| Crystal | Symmetry | Theory | Net magnetic moment [μB/atom] |
|---|---|---|---|
| YCuSeS | P3m1 | DFT-r2SCAN | 0.00 |
| GaGeNa | P4/nmm | DFT-r2SCAN | 0.00 |
| Cl$_6$CuPa | R3 | DFT-r2SCAN | 0.00 |
| Pt$_3$Y$_5$ | P6$_3$/mcm | DFT-r2SCAN | 0.00 |
| AgKPRbS$_4$ | I-4 | DFT-r2SCAN | 0.00 |
| LaOPTc | P4/nmm | DFT-PBEsol | 0.00 |
| AuCsRb | Pnma | DFT-r2SCAN | 0.00 |
| NaSSn$_2$ | R-3m | r2SCAN+rVV10 | 0.00 |